| Compound | Symmetry | System | Method | Remark | Result |
|---|---|---|---|---|---|
| CuSe2O5 | C2/c, #15 | (110) facet, O termination above Se and 2 O, from the bulk band edges | r2SCAN+rVV10 | - | ionization energy 5.8 eV |
| Ni3Pt4Sn | I4/mmm, #139 | (101) facet, a half-occupied layer of Ni termination above Pt | r2SCAN | - | outer atoms move out from slab middle (Ni) -0.32 Å |
| 2H-InAs | - | antisite arsenic on the indium sublattice | DD-RSH-CAM | further charges may be stable | transition level above valence band (+2/+1) 0.33 eV; transition level below conduction band (+2/+1) 0.24 eV |
| low quartz (SiO2) | - | magnesium–magnesium complex (Mg_Si–Mg_Si) | HSE06 | Mg_Si–Mg_Si(-3) may not be converged; Mg_Si–Mg_Si can rearrange into a lower defect | binding energy (positive if they attract) (Mg_Si(-2) + Mg_Si(-1) → Mg_Si–Mg_Si(-3)) -0.58 eV |
| zinc-blende AlAs | F-43m | Si on Al's site next to interstitial H | HSE06 | - | binding energy (positive if they attract) (Fermi level at the valence band's top) -0.35 eV; binding energy (positive if they attract) (Fermi level at mid-gap) 0.68 eV; binding energy (positive if they attract) (Fermi level at the conduction band's bottom) 0.68 eV; binding energy (positive if they attract) (between neutral defects) 2.29 eV |
| Ba7SnBi2O2 | I4/mmm, #139 | (101) facet, BaO termination above Ba and, on the other side, Ba termination above Bi | r2SCAN+rVV10 | - | mean surface energy 0.68 J/m²; mean tensile surface stress averaged over directions 0.4 N/m |
| Mg3Au | P63/mmc | (10-10) surface, ending in half a plane of Mg over Mg2Au | r2SCAN | - | outer atoms move out from slab middle (Mg) -0.14 Å |
| TbRhIn | P-62m, #189 | (11-21) facet, 2 Rh termination above 2 Tb and, on the other side, RhIn termination above Tb | r2SCAN | - | mean surface energy 1.16 J/m²; mean tensile surface stress averaged over directions 1.2 N/m |
| CdIn4P4S | R3m, #160 | (01-120) facet, CdIn4P4S termination above CdIn4P4S, from the bulk band edges | HSE06 | - | electron affinity 4.2 eV |
| hexagonal La2O3 | P-3m1, #164 | carbon substitutional on oxygen | HSE06 | - | net spin moment (charge 0) 2 μB; net spin moment (charge -1) 1 μB; net spin moment (charge -2) 0 μB |
| LiRuIn2 | Fm-3m, #225 | (100) facet, a half-occupied layer of In termination above LiRu | r2SCAN | - | outer atoms move out from slab middle (In) -0.26 Å |
| Ca2MgAs2 | Cmc2_1, #36 | antisite magnesium on the calcium sublattice, 4a position (0, 0.03, 0), optimal growth conditions for forming this defect | r2SCAN+rVV10 with HSE06 band edges | - | formation energy with Fermi level at valence band top (charge 0) 0.73 eV |